First-principles data

We ran PBEsol on 4H-Ag (P63/mmc) (started as P63/mmc) (remark: doubtful) and found that its mean Fermi velocity ⟨vF⟩ is 13.53 10⁵ m/s and its structural energy difference ΔE relative to the fcc phase is 0.090 meV atom⁻¹.
We ran PBE on B2 HfRu (Pm-3m) (remark: doubtful) and found that its mean Fermi velocity ⟨vF⟩ is 6.619 10⁵ m/s.
We ran r2SCAN on TaWMo2 (Fm-3m) (remark: doubtful) and found that its mean Fermi velocity ⟨vF⟩ is 7.647 10⁵ m/s.
We ran PBEsol on Cu3Au-type PdCu3 (remark: doubtful) and found that its mean Fermi velocity ⟨vF⟩ is 6.178 10⁵ m/s.
We ran r2SCAN on Al2Sn (Fm-3m) and found that its mean Fermi velocity ⟨vF⟩ is 8.132 10⁵ m/s.
We ran r²SCAN+SOC on AgCuAl2 (P3m1) and found that its mean Fermi velocity ⟨vF⟩ is 8.707 10⁵ m/s.
We ran r2SCAN on HfAl2 (P6/mmm) and found that its mean Fermi velocity ⟨vF⟩ is 6.399 10⁵ m/s, its shear modulus (VRH average) is 71.18 GPa, its Hill Young's modulus EH is 178.1 GPa, its stiffness matrix element C11 is 197.7 GPa, its stiffness matrix element C12 is 85.02 GPa and its stiffness matrix element C13 is 74.02 GPa.
When ordered Ta0.5Nb0.5N (P4/mmm) (on the lattice of TaNbC2) is calculated with r²SCAN+SOC (remark: doubtful), the mean Fermi velocity ⟨vF⟩ is 8.013 10⁵ m/s.
When B2 CoAl (Pm-3m) (+1.5% uniaxial strain along [110]) is calculated with BLYP (remark: doubtful), the mean Fermi velocity ⟨vF⟩ is 2.733 10⁵ m/s.
When VSe (P63/mmc) is calculated with PBEsol (remark: not the ground state; doubtful), the mean Fermi velocity ⟨vF⟩ is 2.528 10⁵ m/s.
We ran revPBE on Ga-I (at 5 GPa) (remark: doubtful) and found that its mean Fermi velocity ⟨vF⟩ is 8.365 10⁵ m/s.
When PtCu3 (Pm-3m) is calculated with PBEsol (remark: doubtful), the mean Fermi velocity ⟨vF⟩ is 5.143 10⁵ m/s.
When L12 ScAl3 (Pm-3m) is calculated with LDA (remark: doubtful), the mean Fermi velocity ⟨vF⟩ is 7.735 10⁵ m/s.
When α-Ta2C (P-3m1) (+2% uniaxial strain along [0001]) is calculated with r2SCAN (remark: doubtful), the mean Fermi velocity ⟨vF⟩ is 4.381 10⁵ m/s.
When ScGe (Cmcm) is calculated with PBEsol (remark: doubtful), the mean Fermi velocity ⟨vF⟩ is 4.496 10⁵ m/s.
We ran PBEsol on TiCu2Al (P2/m) (on the lattice of NiCu2Al) (remark: doubtful) and found that its mean Fermi velocity ⟨vF⟩ is 2.728 10⁵ m/s.
When CaSn (Cmcm) is calculated with PBEsol (remark: doubtful), the mean Fermi velocity ⟨vF⟩ is 3.859 10⁵ m/s.
When TaP (P63/mmc) (on the lattice of VP) is calculated with PBE (remark: doubtful), the mean Fermi velocity ⟨vF⟩ is 4.308 10⁵ m/s.
We ran PBE on TaSbS2 (P-6m2) (remark: doubtful) and found that its mean Fermi velocity ⟨vF⟩ is 7.203 10⁵ m/s.
When hcp Re (P63/mmc) (+1.2% biaxial strain in the (0001) plane) is calculated with AM05 (remark: doubtful), the mean Fermi velocity ⟨vF⟩ is 4.767 10⁵ m/s.
We ran PBEsol on α′-Ag3In (-1.5% biaxial strain in the (001) plane, other dimensions held) and found that its mean Fermi velocity ⟨vF⟩ is 12.30 10⁵ m/s, its orientationally averaged unscreened plasma frequency is 8.548 eV, its in-plane Drude plasma frequency is 8.580 eV, its unscreened plasma frequency along c is 8.482 eV, its (ρλ)_avg over directions is 8.921 10⁻¹⁶ Ω m² and its basal-plane ρλ is 8.803 10⁻¹⁶ Ω m².
We ran optB88-vdW on PtCuAl2 (P3m1) (remark: doubtful) and found that its mean Fermi velocity ⟨vF⟩ is 6.955 10⁵ m/s.
When TaN (P63/mmc) is calculated with PBEsol (remark: doubtful), the mean Fermi velocity ⟨vF⟩ is 4.794 10⁵ m/s.
When ε-TiH2 (I4/mmm) (at 9 GPa) is calculated with PBEsol (remark: doubtful), the mean Fermi velocity ⟨vF⟩ is 2.812 10⁵ m/s.